crystal  symmetry  system  functional  remark  Seebeck coefficient at 900 K (doping 1e+18 per cm³) [μV/K]  Seebeck coefficient at 900 K (doping 1e+19 per cm³) [μV/K]  Seebeck coefficient at 900 K (doping 1e+20 per cm³) [μV/K]  Seebeck coefficient at 900 K (doping 1e+21 per cm³) [μV/K]
SrVO2(PO4)  P21/c  holes  r2SCAN+SOC  The holes are so heavy that they may hop rather than move in bands, which the calculation assumes  804  606  408  213